[r2SCAN] Ni₃Si₂ in Cmcm, #63: net magnetization = 0.00 Bohr magnetons per atom
[r2SCAN] L12 Ni₃Ge: minimum over directions of the phonon-limited resistivity ρ at room temperature (r2SCAN, with SOC correction if any) = 37.79 micro-ohm cm
[Boltzmann equation in PET-MAD, on a structure that the potential relaxed and DFT didn't] K₂ZnV₂O₇ in P4̄2₁m, #113, temperature: 300: average κL at room temperature (MLIP, BTE) = 0.87 W m⁻¹ K⁻¹, phonon thermal conductivity in the direction of highest conductivity at room temperature from Boltzmann transport calculations with an ML potential = 1.02 W m⁻¹ K⁻¹, lowest directional lattice thermal conductivity at room temperature from the Boltzmann transport equation with a machine-learning interatomic potential = 0.58 W m⁻¹ K⁻¹, max/min LTC anisotropy at room temperature (MLIP-BTE) = 1.76, mean lattice contribution to the thermal conductivity at room temperature with all elements monoisotopic (Boltzmann equation, machine-learnt potential) = 0.88 W m⁻¹ K⁻¹, average phonon linewidth-to-frequency ratio at room temperature from the Boltzmann transport equation with a machine-learned interatomic potential = 6.84 %
[r2SCAN+rVV10] BaMn₂OTe₂ in Imm2, #44: spin-phonon frequency shift Δω at Γ = 26 1/cm, min ω_opt(Γ) over both magnetic orders = 61 1/cm
[r2SCAN+rVV10] Sr₂PbSbO₆ in P2₁/c, #14: formation enthalpy = -2.23 eV per atom
[HSE06+D3] Li₂Ge₂Te₃ in R3̄m, #166: theoretical minimum direct energy gap = 1.32 eV, theoretical density = 5.50 g/cm3, E_hull (compound itself excluded from the hull) = 75 meV per atom
[Meep, on r2SCAN with the gap of G0W0@r2SCAN] antiperovskite Mg₃BiN, gap: G0W0, wavelength: 365, period: 100, width: 30, height: 150: WGP extinction ratio at 365 nm = 36.7 dB, pass-axis transmittance of the wire grid at 365 nm = 55 %
[r2SCAN, without spin-orbit coupling, at 300 K] Ca₂Mg₆SnP₆ in R3̄, #148: m*_DOS,e = 1.56 m0, DOS effective mass md* for holes = 3.47 m0